chlorine-terminated Si0.5Ge0.5 (100) in the 2×1 reconstruction with singly capped dimer atoms, one impact of a neutral 50 eV Ar atom, incident at 55° from the normal, on a line that passes 1.64 Å from Cl 2.0 Å above the top and 1.44 Å from Cl 1.9 Å above the top, slab at 0 K, depths below the host's highest atom, negative above it | r2SCAN molecular dynamics (remark: one trajectory, not a mean) | distance between the projectile and the closest atom at time 106.4 fs 3.81 Å